Calculated properties

At the HSE06 on r2SCAN geometries level, an O atom (bonded to 1 Ga and 3 Zn; 3.70 Å from the defect) at an O vacancy (charge 0; the missing O was bonded to 1 Ga and 2 Zn; nearest metals Zn at 1.5 Å, Ga at 1.7 Å, Zn at 1.9 Å, Zn at 3.2 Å and Zn at 3.5 Å) in InGaZnO$_4$ (amorphous, quench rate = 3 K/ps) (remark: such values missed their lab check; a learned potential made the glass) shows a ¹⁷O quadrupole coupling constant (C_Q) of 2.25 MHz.